Calculated properties

Q: What does r²SCAN+rVV10 give for trigonal TlBi$_6$NiGe$_4$Te$_{18}$ in P$\bar{3}$m1 (no spin)?
A: The E$_f$ is -0.14 eV per atom.

Task: estimate the r²SCAN+rVV10 result for tetragonal TaGa$_2$Al in I$\bar{4}$m2.
Answer: E$_f$ -0.30 eV per atom